Calculated properties

## amorphous InGaZnO4 (cooled at 3 K/ps), O atom (bonded to 1 In and 3 Zn; 2.92 Å from the defect) at an O vacancy holding one H (charge -1; as H on metal; the missing O was bonded to 3 In; nearest metals In at 1.9 Å, In at 1.9 Å, In at 2.0 Å, Zn at 2.9 Å and Ga at 3.5 Å)
LAK on r²SCAN geometries results
remark: such values missed their lab check; a learned potential made the glass; metals trap two of the electrons, and in HSE06 such forms are almost never as stable as charge +1; includes a lasting rearrangement of the glass
¹⁷O quadrupole coupling C_Q (eQV_zz/h): -2.12 MHz